Crystal  Space group  System  Method  Remark  Result  experiment
Ag1 F6 V1  R-3  Hg_Ag, 1/4 substitution  DFT (PBEsol)  -  calculated widest DOS gap near the Fermi level EF 0.619 eV; calculated energy of the lowest unoccupied state relative to the highest occupied state 0.000 eV  -
Cd1 Cu2 S4 Si1  I-42m  -  PET-MAD-S 1.6 (machine-learned potential)  -  bulk modulus K 75 GPa  -
(0001) hexagonal close-packed Ba surface  -  3.6-Å-thick slab  r2SCAN meta-GGA  doubtful  WF 2.12 eV  Ba (bcc, Im-3m): work function = 2.5 eV (photoelectric)
(110) Fe1 Mo1 V2 surface  Fm-3m  4.1-Å-thick slab  DFT-LDA  -  WF 4.84 eV  -
Y3TaO7  Cmcm  -  HSE06 hybrid DFT  -  calculated widest DOS gap near the Fermi level EF 5.203 eV; calculated energy of the lowest unoccupied state relative to the highest occupied state 5.203 eV  -
Hg1 Mg2 Te5 Zn2  Imm2  -  DFT (PBEsol)  -  hole effective mass (harmonic mean over directions) 0.361 m_e; Voigt–Reuss–Hill shear modulus 15.88 GPa; modulus of elasticity (Hill average) 42.34 GPa; Voigt-Reuss-Hill Poisson ratio ν_VRH 0.333; longitudinal wave speed cL in a polycrystal 3.426 km/s  -
CdHgTe2  P3121  Li substituting for Hg, 1 in 9  HSE06 hybrid DFT  doubtful: it includes the strain energy of another functional's geometry  substitution energy E_sub -0.34 eV  -
(100) Ca3 N2 surface  C2/m  12.1-Å-thick slab  PBEsol+D3(BJ)  doubtful: it includes the strain energy of another functional's geometry  surface energy γ 1.44 J/m²  -